{"compound": "SrLa₂", "space_group": "No. 164", "system": "(101̄0) face, 6.6 Å film", "method": "PBEsol", "calculated Eg [eV]": 0.0}
{"compound": "Au₂Ag₃", "space_group": "No. 12", "system": "(001) face, 13.6 Å film", "method": "r2SCAN+SOC", "calculated Eg [eV]": 0.0}
{"compound": "NbCrN", "space_group": "P4/nmm", "system": "(101) surface, 8.3 Å film", "method": "PBEsol", "calculated Eg [eV]": 0.0}
{"compound": "MgCd₄Se₅", "space_group": "No. 8", "system": "(010) face, 4.3 Å film", "method": "HSE12s", "calculated Eg [eV]": 3.0}
{"compound": "SrInP", "space_group": "No. 129", "system": "(100) face, 8.6 Å film", "method": "HSE06", "calculated Eg [eV]": 0.0}
{"compound": "AgCu₄Al₃", "space_group": "No. 156", "system": "(112̄0) face, 5.5 Å film", "method": "HISS", "calculated Eg [eV]": 0.0}
{"compound": "MgAu₂Zn₅", "space_group": "No. 12", "method": "HSE06", "calculated Eg [eV]": 0.0}
{"compound": "Rb₂Na₂Mg₃CdBi₄", "space_group": "No. 42", "method": "B1WC", "calculated Eg [eV]": 0.6}
{"compound": "RbAg3Se2", "space_group": "P-3m1", "method": "SG4", "calculated Eg [eV]": 1.6}
{"compound": "MgHg₄STe₄", "space_group": "No. 44", "method": "r²SCAN", "calculated Eg [eV]": 0.0}
{"compound": "GaBiO₄", "space_group": "No. 65", "system": "(100) face, 9.9 Å film", "method": "SCAN", "calculated Eg [eV]": 0.0}
{"compound": "BaSrSi", "space_group": "No. 62", "system": "(100) face, 16.8 Å film", "method": "HISS+SOC", "calculated Eg [eV]": 0.5}
{"compound": "RhPt₂Ni₂Al₅", "system": "(110)-oriented slab, about 8 Å thick (on the ordered crystal's own axes), with Co for the outermost Pt", "method": "HSE06", "calculated Eg [eV]": 0.0}
{"compound": "Al₃As₂Sb", "space_group": "No. 186", "method": "LDA", "calculated Eg [eV]": 0.6}
{"compound": "CaZrV₂O₈", "space_group": "No. 119", "system": "(100) face, 7.0 Å film", "method": "GW (G0W0 from r2SCAN)", "calculated Eg [eV]": 5.6}
{"compound": "Ta₄Nb₂Mo", "space_group": "No. 65", "method": "PBEsol", "calculated Eg [eV]": 0.0}